WC run on AlCu [P4/nmm] (remark: doubtful) finished: mean Fermi velocity ⟨v_F⟩ = 9.183 10⁵ m/s
revTPSS run on zirconium monotelluride (ZrTe) [No. 225] (remark: doubtful) finished: mean Fermi velocity ⟨v_F⟩ = 5.545 10⁵ m/s
RPBE run on Ag2AuSn [No. 156], +0.5% biaxial strain in the (0001) plane finished: mean Fermi velocity ⟨v_F⟩ = 10.34 10⁵ m/s
SCAN run on Pb2CGe [No. 160], +3.6% shear strain between [0001] and [1-100] (remark: doubtful) finished: mean Fermi velocity ⟨v_F⟩ = 8.348 10⁵ m/s
LDA run on rock-salt cadmium(II) selenide finished: mean Fermi velocity ⟨v_F⟩ = 4.739 10⁵ m/s, arithmetic mean of the Voigt and Reuss shear moduli = 33.84 GPa, E_Hill = 88.90 GPa, elastic stiffness c11 = 139.4 GPa, elastic stiffness c12 = 49.49 GPa, elastic stiffness c44 = 27.95 GPa; vs measured: CdSe (P63mc): shear modulus 15 GPa (polycrystal, 298 K), Young's modulus 50 GPa
LDA run on elemental antimony (Sb) [No. 221] finished: mean Fermi velocity ⟨v_F⟩ = 15.62 10⁵ m/s
r²SCAN run on EuSnN2 [No. 156], +0.8% biaxial strain in the (0001) plane finished: mean Fermi velocity ⟨v_F⟩ = 1.535 10⁵ m/s, max. atomic spin moment m_s = 6.259 μ_B
PBE run on AgSn3 [No. 221], +3% shear strain between [001] and [110] finished: mean Fermi velocity ⟨v_F⟩ = 8.080 10⁵ m/s, shearing stress (τ) = 0.505 GPa
PBEsol run on CdPbBi2 [P-4m2], on the lattice of CdGeBi2 (remark: doubtful) finished: mean Fermi velocity ⟨v_F⟩ = 6.530 10⁵ m/s
PBEsol run on nickeline (nickel monoarsenide), at 10 GPa (remark: doubtful) finished: mean Fermi velocity ⟨v_F⟩ = 5.881 10⁵ m/s
WC run on Cu3Ni [No. 139], +2% uniaxial strain along [100] finished: mean Fermi velocity ⟨v_F⟩ = 5.544 10⁵ m/s
WC run on metallic silver (Ag) [No. 225] finished: mean Fermi velocity ⟨v_F⟩ = 14.13 10⁵ m/s
MS2 run on NiAl2 [No. 164], +1.5% biaxial strain in the (0001) plane, other dimensions held (remark: doubtful) finished: mean Fermi velocity ⟨v_F⟩ = 5.822 10⁵ m/s
PBE run on Co2AgCu [No. 187], on the lattice of Co2AgAl finished: mean Fermi velocity ⟨v_F⟩ = 2.877 10⁵ m/s, spin polarization near the Fermi level = -71.29 %, max. atomic spin moment m_s = 1.725 μ_B, free-carrier plasma energy averaged over all directions = 6.158 eV, intraband plasma frequency ω_p (E ∥ ab) = 6.420 eV, intraband plasma energy for polarisation parallel to the c axis = 5.599 eV
LDA run on AuInAsCl [P3m1] (remark: doubtful) finished: mean Fermi velocity ⟨v_F⟩ = 3.916 10⁵ m/s
r²SCAN run on AuTlSeTe [No. 156], at 2 GPa finished: mean Fermi velocity ⟨v_F⟩ = 2.680 10⁵ m/s